DFT results

## Zr7CN8 in #2
DFT (r2SCAN) results
G: 112 GPa
Young's modulus (Y): 281 GPa

## MnFeF6 in P-3
r²SCAN+U results
remark: not an altermagnet
current spin polarization P (maximized over direction): 0.00 %
maximal altermagnetic spin-splitting energy: 0.00 eV
avg. altermagnetic splitting ΔE_avg: 0.000 eV